First-principles data

Q: What does HSE give for a neutral Li interstitial in Sn2GeSi (space group P-6m2) (32-atom cell, from the pure elements) (remark: doubtful: it includes the strain energy of another functional's geometry)?
A: The formation energy E_f is 0.06 eV.

Q: What does r²SCAN give for the Ru-Sn-Pb compound Ru2SnPb3 (space group Fmm2, orthorhombic)?
A: The theoretical bandgap energy is 0.00 eV.

Task: estimate the r²SCAN result for Nb4B2SnS (space group P-6m2).
Answer: mean atomic volume 15.3 Å³/atom

Task: estimate the GGA-PBEsol result for a neutral missing fluorine atom (VF) (2-fold site) in lithium calcium uranium fluoride (LiCaUF8) (space group I-4, tetragonal) (pure-element reservoirs, 33-atom supercell).
Answer: formation energy E_f 3.33 eV

Q: What does r²SCAN give for the Nb-Fe-Ir compound NbFeIr2 (space group P4/mmm, tetragonal)?
A: The average DOS within approximately ±0.4 eV of the Fermi level is 0.662 states/eV per atom, the spin polarization near the Fermi level is -26.72 % and the max. atomic spin moment ms is 2.850 μ_B.

Q: What does PET-OMat-S (machine-learned potential) give for Ag2Cd4InGaSe8 (space group Amm2, orthorhombic)?
A: The formation energy is -0.53 eV/atom.

Q: What does HISS give for cadmium zinc telluride (Cd3Zn5Te8) (space group R3m, rhombohedral)?
A: The theoretical largest Eg near the Fermi energy is 1.996 eV and the theoretical energy of the lowest unoccupied state relative to the highest occupied state is 1.996 eV.

Task: estimate the r²SCAN result for a neutral missing titanium atom (VTi) (next to 3 C and 3 N) in Ti8C4N3O (space group R-3m, rhombohedral) (simulation box of 32 atoms).
Answer: average DOS within approximately ±0.4 eV of the Fermi level 0.277 states/eV per atom

Task: estimate the PBEsol+DMFT result for Hf2VN3 (space group P-3m1).
Answer: largest screened d-shell local moment in the paramagnetic phase 1.711 μ_B and largest equal-time local magnetic moment of any d shell 2.300 μ_B

Task: estimate the SG4 result for sulfur substituting for phosphorus (SP) in nickel indium phosphide (Ni8In2P) (space group P4/mmm, tetragonal) (1/4 substitution).
Answer: average DOS within approximately ±0.4 eV of the Fermi level 0.815 states/eV per atom

Q: What does OFR2 give for a (10-10) film of MoVC2 (about 10 Å thick, with Ge for the outermost C)?
A: The average DOS within approximately ±0.2 eV of the Fermi level is 0.800 states/eV per atom.

Q: What does r2SCAN+rVV10 give for the Y-Cu-Ga compound Y2Cu2Ga (space group C2/c, monoclinic)?
A: The mean atomic volume is 19.3 Å³/atom.

Task: estimate the HSE result for a neutral missing silicon atom (VSi) in barium copper silicide (Ba3Cu3Si2) (space group R-3m, rhombohedral) (simulation box of 32 atoms).
Answer: average DOS within approximately ±0.4 eV of the Fermi level 0.439 states/eV per atom

Q: What does r²SCAN give for neutral oxygen in an interstitial position (O_{i}) in double perovskite Cs2NaInBr6 (simulation box of 30 atoms)?
A: The maximum host-atom displacement is 0.966 Å.

Task: estimate the HSE result for boron substituting for germanium (BGe) in clinoenstatite-type magnesium metagermanate (25% B doping).
Answer: unit cell dimension a 9.361 Å, lattice parameter b 8.992 Å, c 5.031 Å, average of the 4 shortest interatomic distances from the doping site 1.501 Å and relative change in mean atomic volume -4.901 %

Task: estimate the WC result for the Pd-Ni compound Pd2Ni (space group Immm, orthorhombic).
Answer: magnetic moment 0.49 μ_B/atom

Q: What does GGA-PBEsol give for TiPt3 (space group I4/mmm)?
A: The average DOS within approximately ±0.2 eV of the Fermi level is 0.608 states/eV per atom and the Fermi velocity averaged over the Fermi surface is 3.429 10⁵ m/s.

Q: What does HISS give for BaCu2GaS4 (space group I-42m)?
A: The average DOS within approximately ±0.4 eV of the Fermi level is 0.326 states/eV per atom.

Q: What does HSE give for neutral antisite chlorine on the nitrogen sublattice (ClN) in Ca2NCl (calcium nitride chloride) (space group P63/mmc, hexagonal) (simulation box of 32 atoms)?
A: The theoretical largest Eg near the Fermi energy is 2.993 eV and the theoretical energy of the lowest unoccupied state relative to the highest occupied state is 0.000 eV.

Q: What does GGA-PBEsol give for the (001) surface of PtSbAs (space group P213) (12.4 Å film)?
A: The CBM depth below vacuum is 4.74 eV.

Q: What does GGA-PBEsol give for a (0 0 1) slab of Mg-Pd-Ga compound Mg3Pd3Ga2 (space group Cmcm, orthorhombic) (film 6.5 angstroms in thickness)?
A: The theoretical bandgap energy is 0.00 eV.

Task: estimate the MACE-MPA-0 (machine-learned potential) result for magnesium rhodium silicide (Mg2Rh2Si) (space group P4/mbm, tetragonal).
Answer: formation energy -0.66 eV/atom

Task: estimate the SOGGA result for hafnium zirconium gallium oxide (Hf5ZrGa2O2) (space group Amm2, orthorhombic).
Answer: formation energy -1.39 eV/atom

Task: estimate the HSE06+D3(BJ) result for a nanosheet of W2ReS4Se2 (space group Cm, monoclinic) (layer number N = 1) (remark: doubtful: it includes the strain energy of another functional's geometry).
Answer: formation energy -0.52 eV/atom

Task: estimate the r²SCAN result for a (11-20) slab of ruthenium bismuth oxide (Ru2BiO6) (space group P-31m, trigonal) (film 5.2 angstroms in thickness).
Answer: work function φ 5.50 eV

Task: estimate the SOGGA result for neutral antisite tellurium on the tungsten sublattice (TeW) in tungsten titanium molybdenum telluride (W2TiMoTe8) (space group P1, triclinic) (pure-element reservoirs, 24-atom supercell) (remark: doubtful: it includes the strain energy of another functional's geometry).
Answer: formation energy E_f 1.74 eV

Q: What does PET-MAD-S 1.6 (machine-learned potential) give for Ti10B3C3Si4 (space group P2/m, monoclinic)?
A: The formation energy is -0.72 eV/atom.

Experimentally, undoped FeSi2 (Cmce) has a band gap of 0.87 eV (direct, optical absorption).
Q: What does HSE give for Cr substituting for Fe (site 2 of 2) in FeSi2 (space group Cmce) (1 in 8) (remark: doubtful)?
A: The theoretical largest Eg near the Fermi energy is 0.953 eV.

Q: What does GGA-PBEsol give for a (0001) slab of Co-Au-Sn compound Co2AuSn4 (space group R-3m, rhombohedral) (film 9.0 angstroms in thickness)?
A: The work function φ is 4.18 eV.

Q: What does HSE give for Pb4SnSeTe4 (space group I4mm, tetragonal)?
A: The theoretical direct band gap is 0.611 eV.

Q: What does r²SCAN give for a (101)-oriented film of Ta4GeSi (thickness ≈ 8 Å, Pb substituted for the outermost Ge)?
A: The theoretical bandgap energy is 0.00 eV.

Q: What does OFR2 give for a neutral aluminum self-interstitial (Al_{i}) in lanthanum rhodium aluminum germanide (La2Rh4AlGe3) (space group P-4m2, tetragonal) (pure-element reservoirs, 30-atom supercell) (remark: doubtful: it includes the strain energy of another functional's geometry)?
A: The formation energy E_f is 1.49 eV.